Ca3Ge3O12Tm2 (110) surface [Ia-3d]
functional: the study of adsorption in HSE06 (starting from r2SCAN's structures)
ΔE_ads(OH) at the HSE06 level: 0.37 eV

TlSrPb3V3O12 [P-1], (001) surface, slab: large
functional: the study of adsorption in HSE06 (starting from r2SCAN's structures)
ΔE_ads(OH) at the HSE06 level: 2.04 eV

M'-O4TaY (010) surface, slab: large
functional: the study of adsorption in HSE06 (starting from r2SCAN's structures)
ΔE_ads(OH) at the HSE06 level: 2.17 eV

IrMgO8SbSnZn (100) surface [P21], slab: large
functional: the study of adsorption in HSE06 (starting from r2SCAN's structures)
ΔE_ads(OH) at the HSE06 level: 1.36 eV

HgTiO3 [R-3c], (11-26) surface, slab: large
functional: the study of adsorption in HSE06 (starting from r2SCAN's structures)
ΔE_ads(OH) at the HSE06 level: 1.92 eV

monoclinic La2O5Si (10-1) surface, slab: large
functional: the study of adsorption in HSE06 (starting from r2SCAN's structures)
ΔE_ads(OH) at the HSE06 level: 1.77 eV

Gd2La4O9 (20-1) surface [C2/m], slab: large
functional: the study of adsorption in HSE06 (starting from r2SCAN's structures)
ΔE_ads(OH) at the HSE06 level: 1.79 eV

GaLiO4Zn2 (110) surface [Pmn21], slab: large
functional: the study of adsorption in HSE06 (starting from r2SCAN's structures)
ΔE_ads(OH) at the HSE06 level: 2.02 eV

BiLi2O6Sb (001) surface [C2], slab: large
functional: the study of adsorption in HSE06 (starting from r2SCAN's structures)
ΔE_ads(OH) at the HSE06 level: 2.57 eV

Gd2TiO5 [Pnma], (210) surface, slab: large
functional: the study of adsorption in HSE06 (starting from r2SCAN's structures)
ΔE_ads(OH) at the HSE06 level: 1.88 eV

β-MoO4Zn (010) surface, slab: large
functional: the study of adsorption in HSE06 (starting from r2SCAN's structures)
ΔE_ads(OH) at the HSE06 level: 2.50 eV

Bi3O16SnTa3W (100) surface [P-1]
functional: the study of adsorption in HSE06 (starting from r2SCAN's structures)
ΔE_ads(OH) at the HSE06 level: 1.68 eV

Cr2Mo2O12W (100) surface [Pbcn], slab: large
functional: the study of adsorption in HSE06 (starting from r2SCAN's structures)
ΔE_ads(OH) at the HSE06 level: 1.30 eV

HfNiO12W3 (0001) surface [R-3], slab: large
functional: the study of adsorption in HSE06 (starting from r2SCAN's structures)
ΔE_ads(OH) at the HSE06 level: 1.64 eV

CaSnO3 [Pnma], (001) surface, slab: large
functional: the study of adsorption in HSE06 (starting from r2SCAN's structures)
ΔE_ads(OH) at the HSE06 level: 1.11 eV

MnO4Ti (100) surface [Cmmm], slab: large
functional: the study of adsorption in HSE06 (starting from r2SCAN's structures)
ΔE_ads(OH) at the HSE06 level: 1.90 eV

AlSbO4 [I41md], (110) surface, slab: large
functional: the study of adsorption in HSE06 (starting from r2SCAN's structures)
ΔE_ads(OH) at the HSE06 level: 1.55 eV

GePtZr (001) surface [Pnma]
functional: the study of adsorption in HSE06 (starting from r2SCAN's structures)
ΔE_ads(OH) at the HSE06 level: -1.11 eV

rutile (O2Ti), (100) surface, slab: large
functional: the study of adsorption in HSE06 (starting from r2SCAN's structures)
ΔE_ads(OH) at the HSE06 level: 2.21 eV

N5ScTi4 (010) surface [Immm]
functional: the study of adsorption in HSE06 (starting from r2SCAN's structures)
ΔE_ads(OH) at the HSE06 level: -1.18 eV
Ead of Cl using HSE06: -2.03 eV
HSE06-calculated ΔE_Cl* − ΔE_OH*: -0.85 eV

CCr3V3 (111) surface [Fd-3m]
functional: the study of adsorption in HSE06 (starting from r2SCAN's structures)
ΔE_ads(OH) at the HSE06 level: -2.44 eV
Ead of Cl using HSE06: -2.85 eV
HSE06-calculated ΔE_Cl* − ΔE_OH*: -0.41 eV

pyrophanite (MnTiO3) [R-3], (0001) surface, slab: large
functional: the study of adsorption in HSE06 (starting from r2SCAN's structures)
ΔE_ads(OH) at the HSE06 level: 0.70 eV